Computed values

According to r²SCAN, harmonic, monoclinic KLuW2O8 (space group C2/c, #15) has a highest phonon at Γ with LO-TO splitting of 944 cm⁻¹.